Simulation summary

Crystal  System  Method  Remark  Result
amorphous multicomponent oxide with In, Ga and Zn cations in a mole ratio of 1:1:4  O atom (neighbours In at 2.05 Å (which has 4 O), In at 2.25 Å (6 O), In at 2.27 Å (6 O), Zn at 2.28 Å (4 O); 1.96 Å from the defect) at an O vacancy (charge +2; the missing O was bonded to 1 In and 3 Zn; nearest metals Zn at 1.9 Å, Zn at 2.1 Å, In at 2.2 Å, Zn at 2.5 Å and Zn at 3.6 Å), 1 eV broadening, energy scale calibrated to ZnO's measured peak  LAK with a full core hole on r2SCAN geometries  such values missed their lab check; a learned potential made the glass  onset of the O K-edge absorption (where the cross-section reaches 0.25 Mb) 531.12 eV; centroid of the O K-edge absorption (over 528 to 548 eV) 537.79 eV; peak energy of the O K-edge absorption (1st of 3 peaks) 533.1 eV; peak energy of the O K-edge absorption (2nd of 3 peaks) 534.5 eV; peak energy of the O K-edge absorption (3rd of 3 peaks) 537.6 eV
InGaZnO4 in a low-density amorphous state at 5.53 g/cm³  O atom (neighbours Ga at 1.85 Å (which has 4 O), Zn at 1.92 Å (4 O), In at 2.14 Å (5 O), Zn at 2.42 Å (3 O); 2.54 Å from the defect) at an O vacancy (charge 0; the missing O was bonded to 1 Ga and 2 Zn; nearest metals Zn at 1.7 Å, Ga at 1.9 Å, Zn at 2.5 Å, Zn at 3.3 Å and Ga at 3.8 Å), 1 eV broadening, energy scale calibrated to ZnO's measured peak  LAK with a full core hole on r2SCAN geometries  such values missed their lab check; a learned potential made the glass; it may ionize in a larger cell  onset of the O K-edge absorption (where the cross-section reaches 0.25 Mb) 532.12 eV; centroid of the O K-edge absorption (over 528 to 548 eV) 538.39 eV; peak energy of the O K-edge absorption (1st of 3 peaks) 535.2 eV; peak energy of the O K-edge absorption (2nd of 3 peaks) 539.0 eV; peak energy of the O K-edge absorption (3rd of 3 peaks) 543.7 eV
amorphous In-Ga-Zn oxide (In:Ga:Zn = 10:1:1)  O atom (neighbours In at 2.06 Å (which has 5 O), In at 2.09 Å (6 O), In at 2.10 Å (5 O)), defect-free, quenched sample 1, 1 eV broadening, energy scale calibrated to ZnO's measured peak  r2SCAN with a full core hole  such values missed their lab check; a learned potential made the glass  onset of the O K-edge absorption (where the cross-section reaches 0.25 Mb) 531.33 eV; centroid of the O K-edge absorption (over 528 to 548 eV) 538.14 eV; peak energy of the O K-edge absorption (1st of 4 peaks) 533.0 eV; peak energy of the O K-edge absorption (2nd of 4 peaks) 535.7 eV; peak energy of the O K-edge absorption (3rd of 4 peaks) 539.2 eV; peak energy of the O K-edge absorption (4th of 4 peaks) 543.7 eV
amorphous multicomponent oxide with In, Ga and Zn cations in a mole ratio of 5:1:3  O atom (neighbours Zn at 2.11 Å (which has 4 O), In at 2.12 Å (5 O), Zn at 2.20 Å (5 O), In at 2.32 Å (5 O); 2.54 Å from the defect) at an O vacancy (charge +2; the missing O was bonded to 3 In; nearest metals In at 2.3 Å, In at 2.6 Å, In at 2.6 Å, Zn at 2.9 Å and In at 2.9 Å), 1 eV broadening, energy scale calibrated to ZnO's measured peak  LAK with a full core hole on r2SCAN geometries  such values missed their lab check; a learned potential made the glass  onset of the O K-edge absorption (where the cross-section reaches 0.25 Mb) 530.96 eV; centroid of the O K-edge absorption (over 528 to 548 eV) 538.00 eV; peak energy of the O K-edge absorption (1st of 4 peaks) 533.3 eV; peak energy of the O K-edge absorption (2nd of 4 peaks) 537.2 eV; peak energy of the O K-edge absorption (3rd of 4 peaks) 539.6 eV; peak energy of the O K-edge absorption (4th of 4 peaks) 544.4 eV
amorphous multicomponent oxide with In, Ga and Zn cations in a mole ratio of 1:1:2  O atom (neighbours Zn at 1.91 Å (which has 4 O), Zn at 1.93 Å (4 O), In at 2.09 Å (6 O)), defect-free, quenched sample 3, 1 eV broadening, energy scale calibrated to ZnO's measured peak  r2SCAN with half a core hole  such values missed their lab check; a learned potential made the glass  onset of the O K-edge absorption (where the cross-section reaches 0.25 Mb) 531.66 eV; centroid of the O K-edge absorption (over 528 to 548 eV) 538.30 eV; peak energy of the O K-edge absorption (1st of 3 peaks) 534.9 eV; peak energy of the O K-edge absorption (2nd of 3 peaks) 537.0 eV; peak energy of the O K-edge absorption (3rd of 3 peaks) 539.8 eV
amorphous multicomponent oxide with In, Ga and Zn cations in a mole ratio of 2:1:2  O atom (neighbours In at 2.14 Å (which has 5 O), In at 2.15 Å (6 O), In at 2.18 Å (6 O), Ga at 2.28 Å (5 O)), defect-free, quenched sample 4, 1 eV broadening, energy scale calibrated to ZnO's measured peak  r2SCAN with half a core hole  such values missed their lab check; a learned potential made the glass  onset of the O K-edge absorption (where the cross-section reaches 0.25 Mb) 531.58 eV; centroid of the O K-edge absorption (over 528 to 548 eV) 538.17 eV; peak energy of the O K-edge absorption (1st of 4 peaks) 534.0 eV; peak energy of the O K-edge absorption (2nd of 4 peaks) 535.7 eV; peak energy of the O K-edge absorption (3rd of 4 peaks) 539.2 eV; peak energy of the O K-edge absorption (4th of 4 peaks) 545.7 eV
amorphous multicomponent oxide with In, Ga and Zn cations in a mole ratio of 3:1:1  O atom (neighbours Zn at 1.95 Å (which has 4 O), Zn at 1.96 Å (4 O), Zn at 2.05 Å (4 O), In at 2.23 Å (6 O); 2.9 Å from the defect) at an O vacancy (charge +2; the missing O was bonded to 2 In and 2 Zn; nearest metals In at 2.0 Å, Zn at 2.3 Å, Zn at 2.3 Å, In at 3.0 Å and Zn at 3.4 Å), 1 eV broadening, energy scale calibrated to ZnO's measured peak  r2SCAN with a full core hole  such values missed their lab check; a learned potential made the glass; includes a lasting rearrangement of the glass  onset of the O K-edge absorption (where the cross-section reaches 0.25 Mb) 532.06 eV; centroid of the O K-edge absorption (over 528 to 548 eV) 538.50 eV; peak energy of the O K-edge absorption (1st of 4 peaks) 534.6 eV; peak energy of the O K-edge absorption (2nd of 4 peaks) 538.1 eV; peak energy of the O K-edge absorption (3rd of 4 peaks) 541.4 eV; peak energy of the O K-edge absorption (4th of 4 peaks) 544.4 eV
amorphous multicomponent oxide with In, Ga and Zn cations in a mole ratio of 1:3:6  O atom (neighbours Ga at 1.80 Å (which has 4 O), Zn at 1.90 Å (4 O), Zn at 2.13 Å (5 O)), defect-free, quenched sample 2, 1 eV broadening, energy scale calibrated to ZnO's measured peak  r2SCAN with half a core hole  such values missed their lab check; a learned potential made the glass  onset of the O K-edge absorption (where the cross-section reaches 0.25 Mb) 531.71 eV; centroid of the O K-edge absorption (over 528 to 548 eV) 538.89 eV; peak energy of the O K-edge absorption (1st of 3 peaks) 535.3 eV; peak energy of the O K-edge absorption (2nd of 3 peaks) 538.1 eV; peak energy of the O K-edge absorption (3rd of 3 peaks) 545.1 eV
amorphous multicomponent oxide with In, Ga and Zn cations in a mole ratio of 2:1:1  O atom (neighbours In at 2.03 Å (which has 6 O), In at 2.06 Å (5 O), In at 2.16 Å (6 O)), defect-free, quenched sample 4, 1 eV broadening, energy scale calibrated to ZnO's measured peak  LAK with a full core hole on r2SCAN geometries  such values missed their lab check; a learned potential made the glass  onset of the O K-edge absorption (where the cross-section reaches 0.25 Mb) 531.21 eV; centroid of the O K-edge absorption (over 528 to 548 eV) 538.13 eV; peak energy of the O K-edge absorption (1st of 3 peaks) 532.8 eV; peak energy of the O K-edge absorption (2nd of 3 peaks) 535.3 eV; peak energy of the O K-edge absorption (3rd of 3 peaks) 538.3 eV
amorphous In-Ga-O with In:Ga = 3:1  O atom (neighbours Ga at 1.82 Å (which has 5 O), In at 2.06 Å (7 O), In at 2.10 Å (6 O)), defect-free, quenched sample 2, 1 eV broadening, energy scale calibrated to ZnO's measured peak  r2SCAN with half a core hole  such values missed their lab check; a learned potential made the glass  onset of the O K-edge absorption (where the cross-section reaches 0.25 Mb) 531.43 eV; centroid of the O K-edge absorption (over 528 to 548 eV) 539.56 eV; peak energy of the O K-edge absorption (1st of 3 peaks) 532.8 eV; peak energy of the O K-edge absorption (2nd of 3 peaks) 537.4 eV; peak energy of the O K-edge absorption (3rd of 3 peaks) 539.3 eV
amorphous multicomponent oxide with In, Ga and Zn cations in a mole ratio of 3:1:2  O atom (neighbours Ga at 1.90 Å (which has 5 O), Zn at 1.91 Å (5 O), In at 2.08 Å (5 O); 2.57 Å from the defect) at an O vacancy (charge +2; the missing O was bonded to 3 In and 1 Zn; nearest metals In at 2.4 Å, In at 2.5 Å, In at 2.6 Å, Zn at 2.8 Å and In at 3.5 Å), 1 eV broadening, energy scale calibrated to ZnO's measured peak  r2SCAN with half a core hole  such values missed their lab check; a learned potential made the glass  onset of the O K-edge absorption (where the cross-section reaches 0.25 Mb) 531.46 eV; centroid of the O K-edge absorption (over 528 to 548 eV) 538.81 eV; peak energy of the O K-edge absorption (1st of 4 peaks) 534.3 eV; peak energy of the O K-edge absorption (2nd of 4 peaks) 539.1 eV; peak energy of the O K-edge absorption (3rd of 4 peaks) 541.6 eV; peak energy of the O K-edge absorption (4th of 4 peaks) 543.9 eV
amorphous In-Ga-Zn oxide (In:Ga:Zn = 5:1:6)  O atom (neighbours Zn at 1.97 Å (which has 4 O), Zn at 1.97 Å (4 O), In at 2.09 Å (5 O), In at 2.15 Å (5 O)), defect-free, quenched sample 2, 1 eV broadening, energy scale calibrated to ZnO's measured peak  LAK with a full core hole on r2SCAN geometries  such values missed their lab check; a learned potential made the glass  onset of the O K-edge absorption (where the cross-section reaches 0.25 Mb) 532.19 eV; centroid of the O K-edge absorption (over 528 to 548 eV) 538.35 eV; peak energy of the O K-edge absorption (1st of 4 peaks) 533.5 eV; peak energy of the O K-edge absorption (2nd of 4 peaks) 535.0 eV; peak energy of the O K-edge absorption (3rd of 4 peaks) 537.4 eV; peak energy of the O K-edge absorption (4th of 4 peaks) 546.7 eV
amorphous multicomponent oxide with In, Ga and Zn cations in a mole ratio of 1:3:2  O atom (neighbours Ga at 1.85 Å (which has 4 O), Ga at 1.88 Å (4 O), In at 2.12 Å (5 O); 2.57 Å from the defect) at an O vacancy (charge 0; the missing O was bonded to 1 In, 1 Ga and 1 Zn; nearest metals Zn at 1.5 Å, Ga at 1.6 Å, In at 2.5 Å, Ga at 3.1 Å and Ga at 3.1 Å), 1 eV broadening, energy scale calibrated to ZnO's measured peak  r2SCAN with a full core hole  such values missed their lab check; a learned potential made the glass  onset of the O K-edge absorption (where the cross-section reaches 0.25 Mb) 531.99 eV; centroid of the O K-edge absorption (over 528 to 548 eV) 538.68 eV; peak energy of the O K-edge absorption (1st of 5 peaks) 533.6 eV; peak energy of the O K-edge absorption (2nd of 5 peaks) 535.1 eV; peak energy of the O K-edge absorption (3rd of 5 peaks) 537.6 eV; peak energy of the O K-edge absorption (4th of 5 peaks) 542.2 eV
amorphous-phase In2O3  O atom (neighbours In at 2.17 Å (which has 5 O), In at 2.22 Å (5 O), In at 2.28 Å (4 O), In at 2.32 Å (6 O); 3.64 Å from the defect) at an O vacancy (charge 0; the missing O was bonded to 3 In; nearest metals In at 1.5 Å, In at 1.8 Å, In at 3.0 Å, In at 3.6 Å and In at 3.7 Å), 1 eV broadening, energy scale calibrated to ZnO's measured peak  r2SCAN with a full core hole  such values missed their lab check; a learned potential made the glass  onset of the O K-edge absorption (where the cross-section reaches 0.25 Mb) 531.49 eV; centroid of the O K-edge absorption (over 528 to 548 eV) 537.64 eV; peak energy of the O K-edge absorption (1st of 2 peaks) 533.4 eV; peak energy of the O K-edge absorption (2nd of 2 peaks) 537.0 eV
amorphous In-Ga-O with In:Ga = 1:1  O atom (neighbours Ga at 1.84 Å (which has 4 O), In at 2.03 Å (5 O), In at 2.21 Å (6 O)), defect-free, quenched sample 2, rearranged to a lower form, 1 eV broadening, energy scale calibrated to ZnO's measured peak  LAK with a full core hole on r2SCAN geometries  such values missed their lab check; a learned potential made the glass  onset of the O K-edge absorption (where the cross-section reaches 0.25 Mb) 531.75 eV; centroid of the O K-edge absorption (over 528 to 548 eV) 538.24 eV; peak energy of the O K-edge absorption (1st of 2 peaks) 535.3 eV; peak energy of the O K-edge absorption (2nd of 2 peaks) 544.7 eV
amorphous multicomponent oxide with In, Ga and Zn cations in a mole ratio of 4:2:3  O atom (neighbours Zn at 2.05 Å (which has 4 O), In at 2.14 Å (5 O), In at 2.17 Å (6 O), In at 2.27 Å (5 O); 2.54 Å from the defect) at an O vacancy (charge 0; the missing O was bonded to 3 In and 1 Zn; nearest metals In at 1.7 Å, In at 2.1 Å, Zn at 2.4 Å, In at 2.7 Å and Zn at 3.1 Å), 1 eV broadening, energy scale calibrated to ZnO's measured peak  LAK with a full core hole on r2SCAN geometries  such values missed their lab check; a learned potential made the glass; it may ionize in a larger cell  onset of the O K-edge absorption (where the cross-section reaches 0.25 Mb) 531.25 eV; centroid of the O K-edge absorption (over 528 to 548 eV) 538.27 eV; peak energy of the O K-edge absorption (1st of 3 peaks) 533.3 eV; peak energy of the O K-edge absorption (2nd of 3 peaks) 539.1 eV; peak energy of the O K-edge absorption (3rd of 3 peaks) 541.9 eV
amorphous In-Ga-Zn oxide (In:Ga:Zn = 1:2:1)  O atom (neighbours Ga at 1.89 Å (which has 5 O), In at 2.10 Å (5 O), In at 2.18 Å (6 O)), defect-free, quenched sample 2, 1 eV broadening, energy scale calibrated to ZnO's measured peak  LAK with a full core hole on r2SCAN geometries  such values missed their lab check; a learned potential made the glass  onset of the O K-edge absorption (where the cross-section reaches 0.25 Mb) 531.31 eV; centroid of the O K-edge absorption (over 528 to 548 eV) 538.60 eV; peak energy of the O K-edge absorption (1st of 3 peaks) 533.5 eV; peak energy of the O K-edge absorption (2nd of 3 peaks) 535.8 eV; peak energy of the O K-edge absorption (3rd of 3 peaks) 541.8 eV
amorphous Ga2O3  O atom (of a hydroxyl; neighbours Ga at 1.87 Å (which has 4 O), Ga at 1.95 Å (5 O); H at 1.002 Å; 1.0 Å from the defect) at interstitial H (charge +1; as a hydroxyl; nearest metals Ga at 2.4 Å, Ga at 2.4 Å, Ga at 2.7 Å, Ga at 2.7 Å and Ga at 2.7 Å), 1 eV broadening, energy scale calibrated to ZnO's measured peak  LAK with a full core hole on r2SCAN geometries  such values missed their lab check; a learned potential made the glass  onset of the O K-edge absorption (where the cross-section reaches 0.25 Mb) 534.08 eV; centroid of the O K-edge absorption (over 528 to 548 eV) 539.84 eV; peak energy of the O K-edge absorption (1st of 3 peaks) 537.5 eV; peak energy of the O K-edge absorption (2nd of 3 peaks) 540.0 eV; peak energy of the O K-edge absorption (3rd of 3 peaks) 544.7 eV
amorphous In-Zn-O with In:Zn = 1:3  O atom (of a hydroxyl; neighbours Zn at 2.16 Å (which has 4 O), In at 2.25 Å (5 O), Zn at 2.26 Å (5 O); H at 0.974 Å; 0.97 Å from the defect) at interstitial H (charge +1; as a hydroxyl; nearest metals Zn at 2.2 Å, Zn at 2.3 Å, In at 2.7 Å, In at 2.8 Å and Zn at 2.9 Å), 1 eV broadening, energy scale calibrated to ZnO's measured peak  LAK with a full core hole on r2SCAN geometries  such values missed their lab check; a learned potential made the glass  onset of the O K-edge absorption (where the cross-section reaches 0.25 Mb) 533.28 eV; centroid of the O K-edge absorption (over 528 to 548 eV) 538.81 eV; peak energy of the O K-edge absorption (1st of 2 peaks) 535.8 eV; peak energy of the O K-edge absorption (2nd of 2 peaks) 538.5 eV
amorphous In-Zn-O with In:Zn = 1:1  O atom (of a hydroxyl; neighbours Zn at 2.04 Å (which has 4 O), In at 2.21 Å (6 O), In at 2.25 Å (6 O); H at 1.008 Å; 1.01 Å from the defect) at interstitial H (charge +1; as a hydroxyl; nearest metals In at 2.3 Å, Zn at 2.5 Å, In at 2.6 Å, In at 2.6 Å and In at 2.9 Å), 1 eV broadening, energy scale calibrated to ZnO's measured peak  r2SCAN with half a core hole  such values missed their lab check; a learned potential made the glass  onset of the O K-edge absorption (where the cross-section reaches 0.25 Mb) 533.18 eV; centroid of the O K-edge absorption (over 528 to 548 eV) 539.72 eV; peak energy of the O K-edge absorption (1st of 2 peaks) 534.9 eV; peak energy of the O K-edge absorption (2nd of 2 peaks) 540.2 eV